reaction Ni(NO)* → Ni* + NO* on Ni-terminated δ-Ni2Si(100) (axes b < a < c) by harmonic transition-state theory on r2SCAN+rVV10//rev-vdW-DF2 (remark: the same calculation in rev-vdW-DF2 missed its lab check on barriers; an earlier saddle may be higher) -> log10 of the forward rate constant in s⁻¹ (200 °C) 7.7, log10 of the forward rate constant in s⁻¹ (300 °C) 8.4, log10 of the forward rate constant in s⁻¹ (400 °C) 8.9, log10 of the backward rate constant in s⁻¹ (300 °C, per site at unit coverages) 9.6
HN(CH3)2(a) → N(CH3)2(a) + H(a) on the Al-terminated (110) face of Al3Ti by harmonic transition-state theory on optB88-vdW//rev-vdW-DF2 (remark: the same calculation in rev-vdW-DF2 missed its lab check on barriers) -> log10 of the forward rate constant in s⁻¹ (200 °C) 3.1, log10 of the forward rate constant in s⁻¹ (300 °C) 4.9, log10 of the forward rate constant in s⁻¹ (400 °C) 6.2, log10 of the backward rate constant in s⁻¹ (300 °C, per site at unit coverages) 2.7, log10 of the reaction probability per collision from the gas (300 °C) -2.3
the reaction cyclo[CH2CH2CH2CH2CH]* → cyclo[CH2CH2CH2CHCH]* + H* on Si/Ti-terminated Ti5Si3(0001) by harmonic transition-state theory on RPBE//rev-vdW-DF2 (remark: its magnetic state may differ from rev-vdW-DF2's; the program warned about an electronic state) -> log10 of the forward rate constant in s⁻¹ (200 °C) 4.2, log10 of the forward rate constant in s⁻¹ (300 °C) 5.7, log10 of the forward rate constant in s⁻¹ (400 °C) 6.8, log10 of the backward rate constant in s⁻¹ (300 °C, per site at unit coverages) -0.6
reaction Zn(hfac)* → Zn* + hfac* on Ru(0001), hfac: hexafluoroacetylacetonate by harmonic transition-state theory on r2SCAN+rVV10//rev-vdW-DF2 (remark: the same calculation in rev-vdW-DF2 missed its lab check on barriers; the saddle has no imaginary mode on a rigid slab; an earlier saddle may be higher) -> log10 of the forward rate constant in s⁻¹ (200 °C) 10.4, log10 of the forward rate constant in s⁻¹ (300 °C) 10.8, log10 of the forward rate constant in s⁻¹ (400 °C) 11.1, log10 of the backward rate constant in s⁻¹ (300 °C, per site at unit coverages) 10.5
reaction Rh(acac)(cod)* → Rh(cod)* + acac* on Rh(111) precovered with 1.3 acac per nm², 1.57 nm² cell, acac: acetylacetonate, cod: 1,5-cyclooctadiene by harmonic transition-state theory on rev-vdW-DF2 (remark: this method missed its lab check on clean surfaces' barriers; may be too fast, as any rise to the separated fragments isn't counted) -> log10 of the forward rate constant in s⁻¹ (200 °C) 9.6, log10 of the forward rate constant in s⁻¹ (300 °C) 10.3, log10 of the forward rate constant in s⁻¹ (400 °C) 10.8, log10 of the reaction probability per collision from the gas (300 °C, if the layer doesn't block it) 0.0
the reaction MoO2Br2* + Si(CH3)3* → MoO2Br* + SiBr(CH3)3* on Mo(110) by harmonic transition-state theory on RPBE//rev-vdW-DF2 (remark: the saddle is only one stage's, and another may be higher; DFT didn't follow the whole path) -> log10 of the forward rate constant in s⁻¹ (200 °C, per site at unit coverages) -3.9, log10 of the forward rate constant in s⁻¹ (300 °C, per site at unit coverages) -0.7, log10 of the forward rate constant in s⁻¹ (400 °C, per site at unit coverages) 1.5, log10 of the backward rate constant in s⁻¹ (300 °C, per site at unit coverages) 6.0
surface reaction CH2CNCH* + O* ⟶ CH2CNC* + OH* on the Ir(111) slab by harmonic transition-state theory on optB88-vdW//rev-vdW-DF2 (remark: the same calculation in rev-vdW-DF2 missed its lab check on barriers) -> log10 of the forward rate constant in s⁻¹ (200 °C, per site at unit coverages) -2.3, log10 of the forward rate constant in s⁻¹ (300 °C, per site at unit coverages) 0.4, log10 of the forward rate constant in s⁻¹ (400 °C, per site at unit coverages) 2.3, log10 of the backward rate constant in s⁻¹ (300 °C, per site at unit coverages) 5.0
CH2CCH_ad → CHCCH_ad + H_ad on PtSi (011) (Si-terminated, axes b < a < c) by harmonic transition-state theory on RPBE//rev-vdW-DF2 -> log10 of the forward rate constant in s⁻¹ (200 °C) 2.5, log10 of the forward rate constant in s⁻¹ (300 °C) 4.3, log10 of the forward rate constant in s⁻¹ (400 °C) 5.6, log10 of the backward rate constant in s⁻¹ (300 °C, per site at unit coverages) 0.0
the reaction Ta((CH3)3CN)* → Ta* + (CH3)3CN* on N-terminated ε-TaN(10-11) by harmonic transition-state theory on RPBE//rev-vdW-DF2 (remark: no saddle, and the path may rise further) -> log10 of the forward rate constant in s⁻¹ (200 °C) 1.9, log10 of the forward rate constant in s⁻¹ (300 °C) 3.8, log10 of the forward rate constant in s⁻¹ (400 °C) 5.2, log10 of the backward rate constant in s⁻¹ (300 °C, per site at unit coverages) 6.4
adsorbed TaBr5 + adsorbed H → adsorbed TaBr4 + adsorbed HBr on Al-terminated Al3Ta(110) by harmonic transition-state theory on RPBE//rev-vdW-DF2 (remark: close to its periodic image, so may depend on the cell's size; probably too high; only an estimate, as no saddle converged) -> log10 of the forward rate constant in s⁻¹ (200 °C, per site at unit coverages) 10.0, log10 of the forward rate constant in s⁻¹ (300 °C, per site at unit coverages) 10.8, log10 of the forward rate constant in s⁻¹ (400 °C, per site at unit coverages) 11.4, log10 of the backward rate constant in s⁻¹ (300 °C, per site at unit coverages) 10.3
*CH2CHCH2 → *CH2CCH2 + *H on theta-CuAl2(001) (Al-terminated) by harmonic transition-state theory on optB88-vdW//rev-vdW-DF2 (remark: the same calculation in rev-vdW-DF2 missed its lab check on barriers) -> log10 of the forward rate constant in s⁻¹ (200 °C) -0.2, log10 of the forward rate constant in s⁻¹ (300 °C) 2.2, log10 of the forward rate constant in s⁻¹ (400 °C) 3.9, log10 of the backward rate constant in s⁻¹ (300 °C, per site at unit coverages) 3.9
SiH2I(a) → SiH2(a) + I(a) on the Si-terminated (10-12) face of TaSi2 by harmonic transition-state theory on RPBE//rev-vdW-DF2 -> log10 of the forward rate constant in s⁻¹ (200 °C) 11.0, log10 of the forward rate constant in s⁻¹ (300 °C) 11.3, log10 of the forward rate constant in s⁻¹ (400 °C) 11.5
SiClN(CH3)2* → N(CH3)2* + SiCl* on Si-terminated NbSi2(10-12) by harmonic transition-state theory on rev-vdW-DF2 (remark: this method missed its lab check on barriers) -> log10 of the forward rate constant in s⁻¹ (200 °C) 9.3, log10 of the forward rate constant in s⁻¹ (300 °C) 10.0, log10 of the forward rate constant in s⁻¹ (400 °C) 10.5, log10 of the backward rate constant in s⁻¹ (300 °C, per site at unit coverages) 6.8
bond-breaking step that turns adsorbed AlHF2 into adsorbed AlHF plus fluorine adatom on Al/Co-terminated CoAl(110) by harmonic transition-state theory on RPBE//rev-vdW-DF2 -> log10 of the forward rate constant in s⁻¹ (200 °C) 5.3, log10 of the forward rate constant in s⁻¹ (300 °C) 6.7, log10 of the forward rate constant in s⁻¹ (400 °C) 7.6, log10 of the backward rate constant in s⁻¹ (300 °C, per site at unit coverages) 12.1, log10 of the reaction probability per collision from the gas (300 °C) 0.0
SiH4(a) → SiH3(a) + H(a) on the Si-terminated (110) face of Mo5Si3 by harmonic transition-state theory on rev-vdW-DF2 (remark: this method missed its lab check on barriers; it probably has a faster way to split; only an estimate, as no saddle converged) -> log10 of the forward rate constant in s⁻¹ (200 °C) 10.9, log10 of the forward rate constant in s⁻¹ (300 °C) 11.3, log10 of the forward rate constant in s⁻¹ (400 °C) 11.6, log10 of the backward rate constant in s⁻¹ (300 °C, per site at unit coverages) 5.1, log10 of the reaction probability per collision from the gas (300 °C) 0.0
bond-breaking step that turns adsorbed CH2CN into adsorbed CHCN plus hydrogen adatom on N/Ti-terminated TiN(100) by harmonic transition-state theory on optB88-vdW//rev-vdW-DF2 (remark: the same calculation in rev-vdW-DF2 missed its lab check on barriers) -> log10 of the forward rate constant in s⁻¹ (200 °C) -5.6, log10 of the forward rate constant in s⁻¹ (300 °C) -2.4, log10 of the forward rate constant in s⁻¹ (400 °C) -0.2, log10 of the backward rate constant in s⁻¹ (300 °C, per site at unit coverages) 6.7
the reaction NH3* + Cl* → NH2* + HCl* on Si-terminated TiSi(210) (axes b < c < a) by harmonic transition-state theory on optB88-vdW//rev-vdW-DF2 (remark: the same calculation in rev-vdW-DF2 missed its lab check on barriers; a lower minimum lies just before the saddle) -> log10 of the forward rate constant in s⁻¹ (200 °C, per site at unit coverages) -3.9, log10 of the forward rate constant in s⁻¹ (300 °C, per site at unit coverages) -0.9, log10 of the forward rate constant in s⁻¹ (400 °C, per site at unit coverages) 1.2
loss of a C atom from CH3C* to the Co/Si-terminated CoSi(100) surface, leaving CH3* + C* by harmonic transition-state theory on rev-vdW-DF2 (remark: this method missed its lab check on barriers) -> log10 of the forward rate constant in s⁻¹ (200 °C) -8.5, log10 of the forward rate constant in s⁻¹ (300 °C) -4.7, log10 of the forward rate constant in s⁻¹ (400 °C) -2.0
formation of cyclo[CH2CH2CH2CHCHCH]* and H* from cyclo[CH2CH2CH2CH2CHCH]* on the Co(0001) facet by harmonic transition-state theory on optB88-vdW//rev-vdW-DF2 (remark: the same calculation in rev-vdW-DF2 missed its lab check on barriers) -> log10 of the forward rate constant in s⁻¹ (200 °C) 10.9, log10 of the forward rate constant in s⁻¹ (300 °C) 11.2, log10 of the forward rate constant in s⁻¹ (400 °C) 11.5, log10 of the backward rate constant in s⁻¹ (300 °C, per site at unit coverages) 8.0, log10 of the reaction probability per collision from the gas (300 °C) 0.0
H-transfer step from adsorbed CCCHCHCHCHCHO to the Cu(111) surface, CCCHCHCHCHCHO* → CCCHCHCHCHCO* + H* by harmonic transition-state theory on RPBE//rev-vdW-DF2 -> log10 of the forward rate constant in s⁻¹ (200 °C) 3.4, log10 of the forward rate constant in s⁻¹ (300 °C) 5.3, log10 of the forward rate constant in s⁻¹ (400 °C) 6.6, log10 of the backward rate constant in s⁻¹ (300 °C, per site at unit coverages) 3.5
reaction iPr-dad* → 2 CH3CH(CH3)NCH* on Ni(111), iPr-dad: 1,4-diisopropyl-1,4-diazabutadiene by harmonic transition-state theory on rev-vdW-DF2 (remark: this method missed its lab check on barriers) -> log10 of the forward rate constant in s⁻¹ (200 °C) 8.7, log10 of the forward rate constant in s⁻¹ (300 °C) 9.5, log10 of the forward rate constant in s⁻¹ (400 °C) 10.1, log10 of the backward rate constant in s⁻¹ (300 °C, per site at unit coverages) 7.3, log10 of the reaction probability per collision from the gas (300 °C) 0.0
reaction of adsorbed HF with adsorbed O to form adsorbed OH and adsorbed F on tungsten (110) by harmonic transition-state theory on optB88-vdW//rev-vdW-DF2 (remark: the same calculation in rev-vdW-DF2 missed its lab check on barriers) -> log10 of the forward rate constant in s⁻¹ (200 °C, per site at unit coverages) 11.9, log10 of the forward rate constant in s⁻¹ (300 °C, per site at unit coverages) 11.8, log10 of the forward rate constant in s⁻¹ (400 °C, per site at unit coverages) 11.8, log10 of the backward rate constant in s⁻¹ (300 °C, per site at unit coverages) 10.1
the reaction Ni(iPr-amd)* → Ni* + iPr-amd* on Si-terminated NiSi2(111), iPr-amd: N,N'-diisopropylacetamidinate by harmonic transition-state theory on optB88-vdW//rev-vdW-DF2 (remark: the same calculation in rev-vdW-DF2 missed its lab check on barriers; the surface itself rearranges; the barrier may be too low, as DFT didn't follow the whole path) -> log10 of the forward rate constant in s⁻¹ (200 °C) -2.0, log10 of the forward rate constant in s⁻¹ (300 °C) 0.6, log10 of the forward rate constant in s⁻¹ (400 °C) 2.5, log10 of the backward rate constant in s⁻¹ (300 °C, per site at unit coverages) 5.1
CH3CH(CH2)O* dissociation to CH3CH(CH)O* and H* on C54-phase TiSi2(131) with mixed Si/Ti termination (indexed with a < b < c) by harmonic transition-state theory on rev-vdW-DF2 (remark: this method missed its lab check on barriers) -> log10 of the forward rate constant in s⁻¹ (200 °C) 4.6, log10 of the forward rate constant in s⁻¹ (300 °C) 6.1, log10 of the forward rate constant in s⁻¹ (400 °C) 7.1, log10 of the backward rate constant in s⁻¹ (300 °C, per site at unit coverages) 8.3